DFT results

Task: estimate the SevenNet-0+D3(BJ) (machine-learned potential) result for YZr2NbO8 (space group I-4, no. 82).
Answer: softest optical mode frequency at q = 0 (negative if unstable) 103.6 cm^-1

Q: What does PBEsol give for AgPdAu6 (space group I4/mmm)?
A: The softest optical mode frequency at q = 0 (negative if unstable) is 62.58 cm^-1.

Q: What does PBEsol give for InAl2NP2 (space group Imm2)?
A: The softest optical mode frequency at q = 0 (negative if unstable) is 121.8 cm^-1.

Q: What does r2SCAN give for ZnZrO3 (zinc zirconate) (space group R-3, no. 148) (constrained to the ZnTiO3 lattice)?
A: The softest optical mode frequency at q = 0 (negative if unstable) is 164.6 cm^-1, the average electronic part of the relative permittivity is 4.595, the orientationally averaged refractive index in the long-wavelength limit is 2.144 and the birefringence n_∥ − n_⊥ relative to the optic axis is -0.119.